{"compound": "Au2CaGe2", "space_group": "I4/mmm", "system": "neutral H interstitial defect (H_i), 25-atom supercell, referenced to the pure elements", "method": "BEEF-vdW", "remark": "doubtful: it includes the strain energy of another functional's geometry", "ΔEf [eV]": 0.92}
{"compound": "Cd3Mg2S5", "space_group": "R-3m", "system": "(11-20) face, 5.6 Å thick film", "method": "r²SCAN+D4", "γ_surf [J/m²]": 1.10}
{"compound": "CaIn2Ir4Sn4", "system": "(001) surface slab, roughly 14 angstroms thick, using the ordered phase's crystallographic axes", "method": "r2SCAN", "work function Φ [eV]": 4.77}
{"compound": "C4FeHgN4S4", "space_group": "I-4", "method": "r²SCAN+rVV10", "largest local spin magnetic moment μ_spin [Bohr magnetons]": 3.360}